w-BN in P63mc, No. 186, +1.6% (11-20) biaxial strain
functional: HSE06@PBE
calculated VBM–CBM gap: 6.52 eV
measured: unstrained BN (hexagonal (α-BN), P63/mmc): band gap = 6.0 eV (approximate)